DFT results

When AuIn2 (R-3m) is calculated with r²SCAN, the ρ is 9.54 g/cm^3, the energy above the convex hull of competing phases is 140 meV atom⁻¹, the energy of cohesion is 2.91 eV atom⁻¹ and the DOS(E_F) is 0.27 per eV per atom. When AuIn2 (Fm-3m) is measured, the density is 10.3 g/cm³.

We ran r²SCAN+U on rhombohedral CoZrBr6 (No. 146) and found that its ρ is 4.20 g/cm^3 and its energy above the convex hull of competing phases is 4 meV atom⁻¹.

When Ni3Cd2S2 (R-3m) is calculated with r²SCAN, the ρ is 6.85 g/cm^3, the energy above the convex hull of competing phases is 57 meV atom⁻¹, the energy of cohesion is 3.55 eV atom⁻¹ and the DOS(E_F) is 0.38 per eV per atom.

When orthorhombic HfMn2Si2 (No. 57) is calculated with r²SCAN, the ρ is 8.26 g/cm^3, the energy of cohesion is 4.97 eV atom⁻¹ and the DOS(E_F) is 0.59 per eV per atom.

When MgNi3H4 (Pm-3m) is calculated with r²SCAN, the ρ is 6.19 g/cm^3, the energy above the convex hull of competing phases is 129 meV atom⁻¹, the energy of cohesion is 3.15 eV atom⁻¹ and the DOS(E_F) is 0.37 per eV per atom.

When orthorhombic La2RhIr (No. 38) is calculated with r²SCAN, the ρ is 10.01 g/cm^3, the energy of cohesion is 5.86 eV atom⁻¹ and the DOS(E_F) is 0.26 per eV per atom.

We ran r²SCAN on monoclinic KLiOs2O6 (No. 12) and found that its ρ is 6.21 g/cm^3, its energy above the convex hull of competing phases is 41 meV atom⁻¹ and its energy of cohesion is 5.03 eV atom⁻¹.

We ran r²SCAN+rVV10 on orthorhombic Bi2I3Cl3 (No. 43) and found that its ρ is 4.98 g/cm^3, its energy above the convex hull of competing phases is 25 meV atom⁻¹ and its energy of cohesion is 2.52 eV atom⁻¹.

We ran r²SCAN on CsGdO2 (R-3m) and found that its ρ is 6.99 g/cm^3, its energy above the convex hull of competing phases is -47 meV atom⁻¹ and its energy of cohesion is 5.40 eV atom⁻¹.

We ran GGA-PBE on ThTe (Fm-3m) and found that its ρ is 9.48 g/cm^3, its energy of cohesion is 5.36 eV atom⁻¹ and its DOS(E_F) is 0.88 per eV per atom. Measurements on ThTe (CsCl type, Pm-3m) find a density of 10.61 g/cm³ (X-ray density).

We ran r²SCAN on LuPd (Pnma) (no spin) and found that its ρ is 11.26 g/cm^3, its energy of cohesion is 5.16 eV atom⁻¹ and its DOS(E_F) is 0.59 per eV per atom.

We ran r²SCAN on orthorhombic Mg2AlSi2N5 (No. 36) (ISPIN = 1) and found that its ρ is 3.17 g/cm^3 and its energy of cohesion is 5.38 eV atom⁻¹.

We ran r²SCAN on CsNbO3 (P4mm) and found that its ρ is 5.03 g/cm^3, its energy above the convex hull of competing phases is 54 meV atom⁻¹ and its energy of cohesion is 5.81 eV atom⁻¹.

We ran GGA-PBE on tetragonal CdBe4S5 (No. 119) and found that its ρ is 3.13 g/cm^3 and its energy of cohesion is 4.03 eV atom⁻¹.

We ran GGA-PBEsol on rhombohedral Cr4Fe5Ge2 (No. 166) and found that its ρ is 8.66 g/cm^3 and its DOS(E_F) is 1.08 per eV per atom.

When monoclinic Li4CrN3 (No. 12) is calculated with r²SCAN, the ρ is 2.56 g/cm^3, the energy above the convex hull of competing phases is 48 meV atom⁻¹ and the energy of cohesion is 3.77 eV atom⁻¹.